Computed values

According to hybrid DFT (HSE06), the (010) surface of InAlPAs [Pmm2] (10.2 Å film) has a computed direct gap Eg,dir of 2.005 eV.
At the hybrid DFT (HSE06) level, I-site Br (next to 2 Mg and 1 Sr) in a sheet of Mg₂SrI₆ (1 in 18) shows a cell length a of 4.323 angstrom, a unit cell dimension b of 22.92 angstrom, a thickness d from the bottommost to the topmost atom of 3.638 angstrom, a ⟨d⟩ from the doped site to its 3 NNs of 2.860 angstrom and a per-atom area change ΔA/A0 of -0.829 %.